Boltzmann equation in r2SCAN+U gives RbCuO$_{2}$ (space group #63) a coherence fraction κ$_{C}$/κ$_{L}$ at room temperature (r2SCAN+U, BTE) of 4.20 %, a κ$_{lat}$ anisotropy ratio (max/min) at room temperature from BTE calculations using r2SCAN with a Hubbard U correction of 7.81, a lattice thermal conductivity along the least conductive direction at room temperature (BTE, r2SCAN+U) of 1.60 W/(m K), a mean phonon Γ/ω at room temperature (r2SCAN+U BTE) of 3.16 % and a directionally averaged κ$_{L}$ at room temperature (BTE, r2SCAN+U) of 5.44 W/(m K).

Boltzmann equation in r2SCAN+U gives Na$_{2}$Ni$_{3}$O$_{5}$ (space group #2) a coherence fraction κ$_{C}$/κ$_{L}$ at room temperature (r2SCAN+U, BTE) of 5.33 % and a mode-averaged phonon linewidth normalized by frequency at room temperature in r2SCAN with a Hubbard U correction of 1.3 %.